[r2SCAN+D3(BJ)] TaWSSe₃ (No. 156), neutral missing sulfur atom, 24-atom cell, from the pure elements: defect formation energy = 4.13 eV
[RPBE] YScInN₃, (010) surface slab, about 7 Å thick (on the ordered crystal's own axes): electron affinity = 2.47 eV
[PBEsol] Cd₂SSe(112̄0) (No. 156), 6.3 Å film: ionization potential = 5.95 eV
[PBEsol] GeSiCSn (No. 160): density of states within about 0.2 eV of the Fermi level = 0.051 states/eV per atom